Computed values

| crystal | space group | functional | remark | result |
|---|---|---|---|---|
| RbMgSb | P4/nmm | PBEsol+D3(BJ) | - | hole mass (harmonic mean over directions) 0.455 m_e; shear modulus (Hill average) 13.17 GPa; Young's modulus (Hill average) 34.02 GPa; elastic constant C11 58.90 GPa; elastic constant C12 8.25 GPa |
| Sc2In2GaN5 | R-3m | r2SCAN | doubtful | mean electron mass 0.51 electron masses |